DFT results

HSE06 on r2SCAN geometries gives a Ga atom (with a share of the trapped electrons; neighbours O at 1.86, 1.88 and 1.90 Å; nearest metal In at 2.64 Å; 2.19 Å from the defect) at an O vacancy holding one H (charge -1; as H on metal; the missing O was bonded to 2 Ga and 1 Zn; nearest metals Ga at 2.0 Å, Ga at 2.2 Å, In at 2.6 Å, Zn at 2.6 Å and Ga at 3.3 Å) in a-InGaZnO₄ at a low density of 5.24 g/cm³ (remark: such values missed their lab check; a learned potential made the glass; it may ionize in a larger cell; metals trap two of the electrons, and in HSE06 such forms are almost never as stable as charge +1) a quadrupole coupling C_Q of ⁷¹Ga of 22.9 MHz and a field-gradient asymmetry η of 0.75.